{"formula": "amorphous InGaZnO4 (cooled at 270 K/ps)", "case": "O atom (bonded to 2 In and 1 Ga; to 3 In and 1 Ga without the defect; 3.45 Å from the defect) at interstitial H (charge -1; as a hydroxyl; nearest metals Zn at 2.4 Å, Ga at 2.4 Å, Ga at 2.8 Å, Ga at 3.4 Å and Ga at 3.6 Å)", "xc": "r²SCAN", "remark": "such values missed their lab check; a learned potential made the glass; metals trap two of the electrons, and in HSE06 such forms are almost never as stable as charge +1; includes a lasting rearrangement of the glass", "¹⁷O quadrupolar coupling constant C_Q [MHz]": 4.50, "EFG tensor asymmetry": 0.21}
{"formula": "gas-phase reaction SiCl3(CH2CH2CH3) + Si(NH2)4 → Si(NH2)3(NHSiCl2(CH2CH2CH3)) + HCl", "case": "second reactant: a molecular model of an amino group; surface modeled: silicon nitride", "xc": "ωB97X-D3(BJ)", "entropy change at 298 K and 1 bar from the separated reactants to the singlet activated complex of step 2 of 2 [J/(mol K)]": -178.4, "ZPE contribution to ΔH‡ referenced to infinitely separated reactants (singlet channel, step 2 of 2) [kJ mol⁻¹]": -4.8}
{"formula": "wurtzite Al0.67Sc0.33N doped with Ti (6.25% of cation sites), charge-compensated by cation vacancies (2.08% of cation sites)", "case": "stress-free, one quasi-random Al28Sc16Ti3N48 cell", "xc": "r²SCAN", "κ⊥ (static, perpendicular to c, fixed strain)": 10.16, "εzz (static, z ∥ c) at constant strain": 17.63}
{"formula": "structurally amorphous Ta30Si45N25", "case": "melt-quenched, atoms at rest", "xc": "PBEsol + Kubo-Greenwood", "remark": "the same calculation in r2SCAN missed its lab check on glasses; such Si-rich glasses come out far too low; a learned potential made the glass", "residual resistivity [micro-ohm cm]": 262}